Calculated properties

Task: estimate the HSE06+SOC result for electron carriers in Li5NBr2 (Immm).
Answer: Seebeck coefficient at 900 K (doping 1e+18 per cm³) -512 μV/K, Seebeck coefficient at 900 K (doping 1e+19 per cm³) -316 μV/K and Seebeck coefficient at 900 K (doping 1e+20 per cm³) -142 μV/K